trigonal TaSi3C2Ge2 [P3m1, trigonal] was studied in r2SCAN+rVV10, where its N(E) within ~0.2 eV of EF equals 0.196 states/eV per atom.